First-principles data

transition-state theory on r2SCAN+rVV10 (no better than guessing on published processes) predicts that the initial uptake of Hf(NO3)4 after the inhibitor butanethiol (100 Pa; a layer with a one-molecule gap in each cell wherever it stays) on Cu(111) (clean) vs. a-SiO2 (4.1 OH nm⁻²) (at 10 Pa precursor) (remark: this method missed its lab check on sticking probabilities; first steps on ideal surfaces, not a film's selectivity; one patch of a glass that a learned potential made; the slab has a lower form; this approach missed its lab check on selectivity; uptake on Cu(111) is rough) has a log10 of the uptake rate ratio of Cu(111) to SiO2 at 250 °C of -9.5.